Computed values

Q: What does r2SCAN meta-GGA give for magnesium on the gallium site paired with sulfur on the phosphorus site (Mg_Ga–S_P) in zinc-blende gallium phosphide [No. 216]?
A: The binding energy (positive if they attract) (Mg_Ga(-1) + S_P(+1) → Mg_Ga–S_P(0)) is 0.83 eV.